| crystal | symmetry | case | method | remark | result |
|---|---|---|---|---|---|
| hexagonal Lu₂MoN₂O₂ | #187 | - | MACE-MPA-0 (machine-learned potential) | without LO-TO splitting | maximum zone-center phonon frequency (no LO-TO splitting) 574 1/cm |
| cubic niobium iron antimonide (NbFeSb) | #216 | shear strain of +2.25% between the [001] and [110] directions | GGA-PBEsol | - | theoretical min. direct gap 1.213 eV |
| PbCo2CO | Fmmm | - | RPBE | - | DOS within ~0.2 eV of E_F 0.485 states/eV per atom; spin polarization around the Fermi energy -3.37 %; largest local magnetic moment (spin contribution) 0.160 μ_B |
| trigonal NbWCN | #156 | (0001) plane strained biaxially by +1.5% | MACE-MPA-0 (machine-learned potential) | - | volume 10.8 Å³/atom |